Calculated properties

According to LAK on r2SCAN geometries, an O atom (bonded to 1 In, 1 Ga and 1 Zn; 3.11 Å from the defect) at an O vacancy (charge 0; the missing O was bonded to 1 In, 1 Ga and 1 Zn; nearest metals Zn at 1.6 Å, Ga at 1.8 Å, In at 2.5 Å, Zn at 2.6 Å and In at 3.1 Å) in low-density a-InGaZnO4 model with ρ = 5.24 g·cm⁻³ (remark: such values missed their lab check; a learned potential made the glass) has a ¹⁷O QCC (C_Q) of 4.89 MHz.